Calculated properties

bare In0.5Ga0.5As(110) surface, surface As atom (bonded to Ga and 2 In; level with the surface's top heavy atom; one of 3 alike) | r²SCAN on r²SCAN+rVV10 geometries (remark: the alloy is an ordered stand-in) | ground-state partial charge on As from Bader analysis: -0.64 e | Bader atomic charge q(As) in the core-hole final state, hole charge counted: -0.69 e
AlN [P6_3mc, hexagonal], As solute atom at an N lattice site near the I2 SF on (0001), charge state 0 | r2SCAN meta-GGA | Bader charge on As at the site closest to the fault plane: -2.29 e | d_min(As–X) at the site nearest the fault plane, X = any neighboring atom: 2.23 Å | arsenic Bader net charge away from the fault (bulk-like site): -2.31 e | dNN(As) far from the fault: 2.228 Å | ΔV_rel at a site remote from the fault plane: 17.8 Å^3
clean Ge(100)-p(2×2) surface with asymmetric dimers, As atom (in AsH2; bonded to 2 H, and to Ge of the surface) of reacted AsH3 (split into AsH2 (on Ge) and H (on Ge)), adsorbate coverage of 0.78 per nm² | r²SCAN on r²SCAN+rVV10 geometries (remark: other products may be lower) | ground-state partial charge on As from Bader analysis: 0.33 e | Bader atomic charge q(As) in the core-hole final state, hole charge counted: 0.19 e | gain in QTAIM electron population of the adsorbate due to the core hole (exaggerates the charge transfer): 0.57
Re [P6_3/mmc, hexagonal], As solute atom at an Re lattice site near the I2 SF on (0001) | r2SCAN meta-GGA | Bader charge on As at the site closest to the fault plane: -0.40 e | d_min(As–X) at the site nearest the fault plane, X = any neighboring atom: 2.795 Å | arsenic Bader net charge away from the fault (bulk-like site): -0.45 e | dNN(As) far from the fault: 2.771 Å | ΔV_rel at a site remote from the fault plane: 0.4 Å^3